First-principles data

- C7H4N3OTl [P-1]: r2SCAN+rVV10 pressure derivative of the band gap -132 meV/GPa, calculated derivative of the band gap with respect to ln V 2.01 eV, calculated slope of the minimum direct gap vs. ln(V/V0) 0.84 eV, bulk modulus under hydrostatic loading 15.2 GPa
- K1 O3 Rb1 Se1 [P-3m1]: DFT (r2SCAN) electron density-of-states effective mass 2.4 mₑ, conduction-band effective DOS at 300 K 9.3e+19 per cm³, spacing of the two lowest CBs 0.56 eV, effective hole mass 5.1 mₑ, hole density-of-states effective mass 5.0 mₑ, effective density of states in the valence band at 300 K 2.8e+20 per cm³